Q: What does HSE06 give for GeLiSi7 (#215)?
A: The ρ is 2.72 g/cm³.

Q: What does r2SCAN give for NaRhSi2O6 (C2/c)?
A: The ρ is 4.30 g/cm³, the energy relative to competing phases is 11 meV atom⁻¹ and the atomisation energy per atom is 5.64 eV/atom.

Q: What does r2SCAN give for BLiO4Zn2 (#82)?
A: The ρ is 4.76 g/cm³ and the atomisation energy per atom is 4.81 eV/atom.

Q: What does r2SCAN+rVV10 give for GeLa4S3 (#139)?
A: The ρ is 5.64 g/cm³, the energy relative to competing phases is -6 meV atom⁻¹, the atomisation energy per atom is 5.92 eV/atom and the N(E_F) is 0.37 per eV per atom.